Calculated properties

| Formula | Symmetry | System | Functional | Remark | Relaxation volume in charge state +2 with the Fermi level at the valence band maximum [Å^3] | Relaxation volume in charge state +2 with the Fermi level at the conduction band minimum [Å^3] |
|---|---|---|---|---|---|---|
| IGZO | #10 | beryllium in an interstitial position (Be_i), cation-ordered structure, lowest-energy configuration along the migration path | PBEsol | a rival form or path lies close; not checked against measurements | 10.4 | 17.1 |